First-principles data

Within r²SCAN-D4//ωB97X-D3(BJ), gaseous RhCp(CO)(NMe3) (name: carbonyl(cyclopentadienyl)(trimethylamine)rhodium) (remark: not checked against measurements) is found to have a vertical ionization energy of 6.16 eV, an adiabatic ionization energy of 6.03 eV, an adiabatic electron affinity of 0.24 eV and an anion vertical detachment energy of 1.30 eV.
A C–N defect pair (C_{O}–N_{O}) in sapphire (alumina) (charge +3, atom: Al with 4 O at 1.74 to 1.96 Å, 1 N at 1.99 Å and 1 C at 2.22 Å, 2.0 Å from the defect) was studied in r2SCAN, where its Bader charge of Al (ground state) equals 2.48 e and its change in the Bader charge of Al (from the perfect crystal) equals -0.03 e.